{"formula": "CaPtH4", "sg": "#71", "case": "(100) facet, 7.7 Å thick film", "xc": "DFT (LDA)", "calculated energy band gap [eV]": 1.53}
{"formula": "Ca3ScCoO6", "sg": "#167", "case": "iridium replacing cobalt, sublattice concentration 1/4", "xc": "DFT-HSE06", "calculated widest band gap in the vicinity of the Fermi level [eV]": 3.565, "calculated occupied-unoccupied gap [eV]": 3.565}
{"formula": "Sr2CoMoO6", "sg": "I4/m", "xc": "DFT-r2SCAN", "remark": "not the ground state", "maximum spin magnetic moment on a single atom [Bohr magnetons]": 2.646}
{"formula": "VSiGe", "sg": "#153", "xc": "DFT-HSE06", "remark": "doubtful: it includes the strain energy of another functional's geometry", "enthalpy of formation [eV per atom]": -0.33}
{"formula": "Pd2Te3", "sg": "#164", "case": "(10-10) facet, 14.2 Å thick film", "xc": "HISS", "work function φ [eV]": 5.06}
{"formula": "Ca3Co4Ga2", "sg": "C2/m", "case": "(010) surface, 6.1 Å film", "xc": "DFT-PBEsol", "work function φ [eV]": 3.43}
{"formula": "In3PSb2", "sg": "#164", "xc": "DFT-PBEsol", "K_0 [GPa]": 62}
{"formula": "Sr2CuP2O8", "sg": "#12", "case": "neutral interstitial oxygen, 26-atom host supercell, chemical potentials taken from the elemental phases", "xc": "SevenNet-0+D3(BJ) (machine-learned potential)", "remark": "not the ground state", "formation energy [eV]": 1.67}
{"formula": "VFe4S4", "sg": "I4/m", "xc": "PBEsol+DMFT", "maximum long-time d-shell magnetic moment in the paramagnetic phase [Bohr magnetons]": 0.849, "largest instantaneous d-shell magnetic moment [Bohr magnetons]": 1.916, "quasiparticle mass enhancement": 2.214}
{"formula": "BiAt", "sg": "#12", "case": "selenium replacing bismuth (3-fold site), sublattice concentration 1/12", "xc": "r²SCAN+D4", "remark": "doubtful", "ΔE_sub [eV]": 0.09}
{"formula": "WMo2ReSe8", "sg": "#6", "case": "nanosheet, 2 layers thick", "xc": "HSE06+D3(BJ)", "DOS near E_F (about ±0.2 eV) [states/eV per atom]": 0.156}
{"formula": "In3GaTe4", "sg": "#166", "case": "(11-20) facet, 10.7 Å thick film", "xc": "PET-MAD-S 1.6 (machine-learned potential)", "surface energy γ [J m⁻²]": 0.29}